Calculated properties

Crystal; Symmetry; Theory; High-frequency dielectric constant ε∞ (r2SCAN)
N3NbO2Ti2; Cmcm; DFT (r2SCAN); 9.30